## rhombohedral CsGeCl3 (space group R3m)
the Wannier-Mott model (on r2SCAN's masses and permittivity) results
remark: by the Wannier-Mott model
calculated electron–hole binding energy counted in the optical gap E_opt: 0.14 eV

## ZnPbAg2S4 (space group I-4)
HSE06 results
calculated band gap E_g: 0.65 eV

## GaBaSbO (space group Pmc2_1)
r²SCAN results
mean atomic volume: 26.1 Å³/atom

## RuLaGe (space group P4/nmm)
r²SCAN results
calculated band gap E_g: 0.00 eV